Computed values

compound, space group, method, energy of formation [eV/atom]
ZnPtS₂, #131, r2SCAN+rVV10, -0.64